Crystal & Symmetry & Case & Theory & Average lateral strain [%] \\
\hline
Ga5InAsSb5 & No. 156 & uniaxial strain ∥ [0001]: +1.2% & r2SCAN & -0.210 \\
2H-niobium disulphide & No. 194 & uniaxial strain ∥ [1-100]: +0.75% & r²SCAN+D3(BJ) & -0.179 \\
MoSi2-type AlCr2 & - & uniaxial strain ∥ [001]: +0.5% & r2SCAN & -0.127 \\
GaTi2N MAX phase & - & uniaxial strain ∥ [0001]: +0.75% & r2SCAN & -0.189 \\
CsBrF6 & R-3m & -1.5% uniaxial strain along [0001] & HSE06 & 0.446 \\
CdPbSe2 & No. 186 & uniaxial strain ∥ [11-20]: -1.5% & r2SCAN & 0.505 \\
Al4Co5Ti & No. 123 & uniaxial strain ∥ [110]: +2% & PBEsol & -0.416 \\
SnPtS4 & P-4m2 & +2% uniaxial strain along [001] & HSE06 & -0.538 \\
PbMn2Cl6 & P-31m & +2% uniaxial strain along [0001] & PBEsol & -0.614 \\
Sr2SnO4 & P42/ncm & -1% uniaxial strain along [001] & HSE06 & 0.362 \\
Cu2ZnSnS4 & I-42m & +1.5% uniaxial strain along [110] & HSE06 & -0.403 \\
Ag2ScO4 & No. 88 & uniaxial strain ∥ [001]: +0.75% & r2SCAN & -0.228 \\
InSiS3 & No. 162 & uniaxial strain ∥ [1-100]: +2% & HSE06+D3 & -0.461 \\
NbSi2O6 & No. 162 & uniaxial strain ∥ [0001]: +0.75% & r2SCAN & -0.180 \\
β-elemental tin & No. 141 & uniaxial strain ∥ [001]: -1.2% & r2SCAN & 0.392 \\
hcp cobalt metal & - & uniaxial strain ∥ [1-100]: -1.6% & PBEsol & 0.484 \\
NiFeCo2S6 & No. 146 & uniaxial strain ∥ [0001]: -0.75% & PBEsol & 0.236 \\
In3AsSb2 & No. 164 & uniaxial strain ∥ [0001]: -0.8% & r2SCAN & 0.298 \\
GaZn3Y4 & No. 166 & uniaxial strain ∥ [1-100]: +3.6% & r2SCAN & -0.812 \\
MgSnPb3Te5 & No. 160 & uniaxial strain ∥ [11-20]: -3% & r2SCAN & 1.794 \\
ordered GaSe0.75S0.25 & No. 186 & uniaxial strain ∥ [1-100]: +2.4% & r²SCAN+D3(BJ) & -0.581 \\
In4Ag3Ni5 & No. 156 & uniaxial strain ∥ [11-20]: +4.5% & r2SCAN & -1.711 \\
Al2Ga5Sb7 & No. 119 & uniaxial strain ∥ [001]: +2.4% & HSE06 & -0.710 \\
1T-SiTe2 & P-3m1 & -3% uniaxial strain along [11-20] & r²SCAN+D3(BJ) & 1.029 \\